vapor-phase conversion of In(CH3)3 and CH3 into In(CH2)(CH3)2 and CH4 by an abstraction mechanism / CCSD(T)//ωB97X-D3(BJ) / enthalpy change from reactants to products at 298 K -18.9 kJ mol⁻¹
amorphous InGaZnO4 of low density (5.53 g/cm³), O atom (bonded to 1 In, 1 Ga and 1 Zn; to 1 In, 2 Ga and 1 Zn without the defect; 3.57 Å from the defect) at an O vacancy (charge +2; the missing O was bonded to 2 In and 1 Ga; nearest metals In at 2.1 Å, In at 2.5 Å, Ga at 2.6 Å, Ga at 3.2 Å and Zn at 3.6 Å) / LAK on r2SCAN geometries (remark: such values missed their lab check; a learned potential made the glass; includes a lasting rearrangement of the glass) / ¹⁷O quadrupolar coupling constant C_Q -3.27 MHz
AlN(10-10) passivated with one NH2 group on every outermost Al and one H atom on every outermost N, band of the scissor of NH2 bonded to Al (4 modes per cell) at the reacting site after the step N-H* + HfCl4 → N-HfCl3* + HCl, in-plane cell area of 0.9 nm² / r2SCAN+rVV10 (remark: not checked against measurements; noisy force constants; the product may have lower forms) / IIR per cell (E ⊥ surface) 39 km/mol
monoclinic zirconium dioxide, point defect Re(Zr), μ_tot(q = +1) = 2 μB, μ_tot(q = 0) = 3 μB / HISS (remark: a lower electronic state was found; such barriers missed their lab check, and real ones can be far lower) / classical activation energy for electron capture at charge +1, from the CC diagram 0.20 eV / Eb (Marcus), electron capture, q = +1 0.20 eV
an isolated pair of neutral In and Cs atoms, lowest electronic state found, spin-unrestricted / scalar-relativistic ωB97M-V (remark: unlike r2SCAN's) / difference between the numbers of majority- and minority-spin electrons at 0.6 Å 2 / difference between the numbers of majority- and minority-spin electrons at 0.7 Å 4
amorphous SiO2 with 4.1 OH/nm², H2 adsorbed on a full inhibitor layer of trimethoxy(phenyl)silane (bound by SiPh(OMe)3 + H* → SiC8H11O2* + CH4O; 2.1 per nm²), 1.45 nm² supercell, gas pressure 10 Pa / transition-state theory on r2SCAN+rVV10 (remark: this method missed its lab check on layers' densities and losses; one patch of a glass that a learned potential made; the slab has a lower form) / log10(θ) at adsorption-desorption equilibrium for the intact molecule, 250 °C, reactions ignored -7.3
wurtzite Al0.67Sc0.33N with Hf on 2.08% of the cation sites and C on 2.08% of the anion sites, zero external stress, random alloy modelled by one Al31Sc16HfCN47 SQS / r²SCAN (remark: the same calculation in HSE06 missed its lab check) / computed bandgap energy (counting any defect levels) 3.08 eV
the gas-phase dissociative ionization e⁻ + TiF2(NH2) → TiF(NH2) + F⁺ + 2 e⁻ / ωB97M-V//ωB97X-D3(BJ) (remark: not checked against measurements) / thermodynamic energy threshold E_thr at 0 K 23.89 eV